We ran r2SCAN+rVV10 on Ru(EtCp)2 adsorbed on Si0.5Ge0.5(100)-(2×1), with one H on each dimer atom (coverage 0.82 per nm², intact) (remark: one random arrangement of the alloy) and found that its minimum nonbonded Ru(ads)···H(surf) distance is 3.15 Å and its largest Δd(Ru-C) on adsorption is 0.018 Å.
We ran r2SCAN+rVV10 on (2,4-dimethylpentadienyl)(ethylcyclopentadienyl)ruthenium adsorbed on amorphous Al2O3 with 7.2 OH per nm² (adsorbed without dissociation, 0.90/nm²) (remark: one small patch, and a learned potential made the glass; the surface is metastable, as it has a lower form) and found that its minimum nonbonded Ru(ads)···H(surf) distance is 2.51 Å and its largest Δd(Ru-C) on adsorption is -0.042 Å.